DFT results

LAK on r2SCAN geometries run on In-Ga-Zn oxide (amorphous, 2:1:2 metal atomic ratio), Zn atom (bonded to 4 O; 3.64 Å from the defect) at an O vacancy with one H 2.1 Å away (charge -1; as H on metal; the missing O was bonded to 3 In and 1 Zn; the metals nearest to the vacant site are Zn at 1.7 Å, In at 1.7 Å, In at 2.1 Å, In at 2.6 Å and Zn at 3.6 Å) (remark: such values missed their lab check; a learned potential made the glass; it may ionize in a larger cell; metals trap two of the electrons, and in HSE06 such forms are almost never as stable as charge +1) finished: ⁶⁷Zn quadrupolar coupling constant C_Q = 18.6 MHz
r2SCAN with semicore states run on amorphous Ga-Zn oxide (Ga:Zn = 1:1), Zn atom (bonded to 4 O at 1.88 to 2.01 Å), defect-free, quenched sample 3 (remark: such values missed their lab check; a learned potential made the glass) finished: ⁶⁷Zn quadrupolar coupling constant C_Q = -18.3 MHz
LAK on r2SCAN geometries run on amorphous In-Zn-O with In:Zn = 1:2, Zn atom (bonded to 4 O; to 5 O without the defect; 3.58 Å from the defect) at an O vacancy holding two H (charge 0; as two H on metals; the missing O was bonded to 2 In and 1 Zn; nearest metals Zn at 1.8 Å, In at 1.9 Å, In at 2.4 Å, In at 3.1 Å and Zn at 3.6 Å) (remark: such values missed their lab check; a learned potential made the glass) finished: ⁶⁷Zn quadrupolar coupling constant C_Q = -17.7 MHz
r²SCAN run on amorphous In-Zn-O with In:Zn = 1:1, Zn atom (bonded to 4 O; 2.62 Å from the defect) at interstitial H (charge -1; as a hydroxyl; nearest metals Zn at 2.5 Å, Zn at 2.6 Å, Zn at 2.7 Å, In at 2.9 Å and Zn at 3.2 Å) (remark: such values missed their lab check; a learned potential made the glass; it may ionize in a larger cell; metals trap two of the electrons, and in HSE06 such forms are almost never as stable as charge +1) finished: ⁶⁷Zn quadrupolar coupling constant C_Q = 15.7 MHz, asymmetry parameter of the nuclear quadrupole interaction = 0.61
r2SCAN with semicore states run on amorphous In-Ga-Zn oxide (In:Ga:Zn = 5:1:3), Zn atom (bonded to 4 O at 1.91 to 2.12 Å), defect-free, quenched sample 6 (remark: such values missed their lab check; a learned potential made the glass) finished: ⁶⁷Zn quadrupolar coupling constant C_Q = 26.1 MHz
r2SCAN with semicore states run on amorphous In-Ga-Zn oxide (In:Ga:Zn = 3:2:1), Zn atom (bonded to 4 O at 1.88 to 2.03 Å), defect-free, quenched sample 5 (remark: such values missed their lab check; a learned potential made the glass) finished: ⁶⁷Zn quadrupolar coupling constant C_Q = -23.0 MHz
LAK on r2SCAN geometries run on In-Ga-Zn oxide (amorphous, 4:1:1 metal atomic ratio), Zn atom (bonded to 3 O; to 4 O without the defect; 2.50 Å from the defect) at an O vacancy holding one H (charge +1; as H on metal; the missing O was bonded to 2 In, 1 Ga and 1 Zn; nearest metals Ga at 1.9 Å, In at 2.3 Å, Zn at 2.5 Å, In at 2.7 Å and In at 3.9 Å) (remark: such values missed their lab check; a learned potential made the glass; the sign means little, as η is near 1) finished: ⁶⁷Zn quadrupolar coupling constant C_Q = 46.0 MHz
HSE06 on r2SCAN geometries run on amorphous Ga-Zn oxide (Ga:Zn = 5:1), Zn atom (bonded to 5 O; 2.77 Å from the defect) at an O vacancy (charge +2; the missing O was bonded to 2 Ga and 2 Zn; nearest metals Ga at 2.2 Å, Ga at 2.4 Å, Zn at 2.5 Å, Zn at 2.8 Å and Ga at 3.4 Å) (remark: such values missed their lab check; a learned potential made the glass) finished: ⁶⁷Zn quadrupolar coupling constant C_Q = -10.2 MHz
HSE06 on r2SCAN geometries run on amorphous Ga-Zn-O with Ga:Zn = 1:5, Zn atom (bonded to 3 O; to 4 O without the defect; 2.60 Å from the defect) at an O vacancy (charge +2; the missing O was bonded to 2 Ga and 1 Zn; nearest metals Ga at 2.1 Å, Zn at 2.6 Å, Zn at 3.0 Å, Ga at 3.3 Å and Zn at 3.4 Å) (remark: such values missed their lab check; a learned potential made the glass) finished: ⁶⁷Zn quadrupolar coupling constant C_Q = 50.4 MHz
HSE06 on r2SCAN geometries run on amorphous In-Ga-Zn oxide (In:Ga:Zn = 1:3:6), Zn atom (bonded to 4 O; 2.34 Å from the defect) at interstitial H (charge +1; as a hydroxyl; nearest metals Ga at 2.2 Å, Zn at 2.3 Å, Zn at 2.3 Å, Zn at 2.7 Å and Zn at 2.8 Å) (remark: such values missed their lab check; a learned potential made the glass; includes a lasting rearrangement of the glass) finished: ⁶⁷Zn quadrupolar coupling constant C_Q = -16.0 MHz
LAK on r2SCAN geometries run on In-Ga-Zn oxide (amorphous, 2:1:3 metal atomic ratio), Zn atom (bonded to 4 O; 3.00 Å from the defect) (the lower in coupling of 2 such) at interstitial H (charge -1; as a hydroxyl; nearest metals In at 2.5 Å, In at 2.5 Å, Zn at 2.9 Å, In at 2.9 Å and Zn at 3.0 Å) (remark: such values missed their lab check; a learned potential made the glass; metals trap two of the electrons, and in HSE06 such forms are almost never as stable as charge +1; includes a lasting rearrangement of the glass) finished: ⁶⁷Zn quadrupolar coupling constant C_Q = -15.8 MHz
HSE06 on r2SCAN geometries run on In-Ga-Zn oxide (amorphous, 1:1:2 metal atomic ratio), Zn atom (bonded to 4 O; 3.43 Å from the defect) at an O vacancy with one H 3.1 Å away (charge -1; as H on metal; the missing O was bonded to 2 Ga and 1 Zn; the metals nearest to the vacant site are In at 1.8 Å, Zn at 2.1 Å, Ga at 2.7 Å, In at 3.0 Å and Ga at 3.1 Å) (remark: such values missed their lab check; a learned potential made the glass; it may ionize in a larger cell; metals trap two of the electrons, and in HSE06 such forms are almost never as stable as charge +1; the sign means little, as η is near 1) finished: ⁶⁷Zn quadrupolar coupling constant C_Q = -16.5 MHz
r²SCAN run on amorphous In-Zn-O with In:Zn = 2:1, Zn atom (bonded to 5 O; 3.85 Å from the defect) at an O vacancy holding two H (charge +2; as one H on metal and a hydroxyl; the missing O was bonded to 4 In; nearest metals In at 1.9 Å, In at 2.0 Å, In at 2.4 Å, In at 2.6 Å and In at 3.3 Å) (remark: such values missed their lab check; a learned potential made the glass; includes a lasting rearrangement of the glass) finished: ⁶⁷Zn quadrupolar coupling constant C_Q = -15.3 MHz, asymmetry parameter of the nuclear quadrupole interaction = 0.80
HSE06 on r2SCAN geometries run on amorphous In-Zn-O with In:Zn = 1:5, Zn atom (bonded to 4 O; 1.93 Å from the defect) at an O vacancy (charge +2; the missing O was bonded to 1 In and 3 Zn; nearest metals Zn at 1.7 Å, Zn at 1.9 Å, Zn at 2.5 Å, In at 2.7 Å and Zn at 3.3 Å) (remark: such values missed their lab check; a learned potential made the glass; includes a lasting rearrangement of the glass) finished: ⁶⁷Zn quadrupolar coupling constant C_Q = 18.4 MHz
HSE06 on r2SCAN geometries run on amorphous Ga-Zn-O with Ga:Zn = 2:1, Zn atom (bonded to 3 O; 3.69 Å from the defect) at interstitial H (charge -1; as a hydroxyl; nearest metals Ga at 2.4 Å, Ga at 2.6 Å, Ga at 2.8 Å, Ga at 2.9 Å and Ga at 3.1 Å) (remark: such values missed their lab check; a learned potential made the glass; metals trap two of the electrons) finished: ⁶⁷Zn quadrupolar coupling constant C_Q = 50.9 MHz
r²SCAN run on amorphous In-Zn oxide (In:Zn = 1:3), Zn atom (bonded to 4 O; 3.76 Å from the defect) at an O vacancy (charge +2; the missing O was bonded to 4 Zn; nearest metals Zn at 1.9 Å, Zn at 2.1 Å, Zn at 2.4 Å, Zn at 2.9 Å and Zn at 2.9 Å) (remark: such values missed their lab check; a learned potential made the glass) finished: ⁶⁷Zn quadrupolar coupling constant C_Q = -12.2 MHz, asymmetry parameter of the nuclear quadrupole interaction = 0.21